formula; space group; system; functional; cell volume per atom [Å³/atom]
trigonal Hf2SnS3Se3; P3m1; -1.5% biaxial strain parallel to (0001); DFT-LDA; 21.7
rhombohedral Lu3InC6N12; R3; -; PET-MAD-S 1.6 (machine-learned potential); 15.0
trigonal TiPt2Se4Te2; P-3m1; +2% strain applied along the [11-20] axis; HSE06+D3(BJ); 21.3
tetragonal TaAs; I4_1md; -; optB88-vdW; 17.7
tetragonal Cu2GaScS4; I-42m; -; GGA-PBEsol; 19.2
Pd2In3; P-3m1; -2% uniaxial strain along [11-20]; HSE; 19.9
rhombohedral IrAlF6; R-3; -; GGA-PBEsol; 11.4
monoclinic Mo2WRu3Ni6; C2/m; -2.4% biaxial strain parallel to (001); GGA-PBEsol; 11.9
CaAuAs; P-6m2; -; GGA-PBEsol; 22.2
trigonal Pd2AuInSn; P3m1; -; MACE-MPA-0 (machine-learned potential); 20.0
rhombohedral CaBiO3; R3; -; GGA-PBEsol; 14.7
tetragonal MgZn4Se2Te3; I-4m2; -; SevenNet-0 (machine-learned potential); 27.8
Hg3ZnSe4; R3m; -; Stillinger-Weber (force field); 26.6
monoclinic La2PtSi3; C2; -; GGA-PBEsol; 21.2
cubic NaAg3HfSe4; P-43m; -; GGA-PBEsol; 26.8
rhombohedral In4Ga3P3As4; R3m; +3% strain applied along the [0001] axis; PBE0; 25.3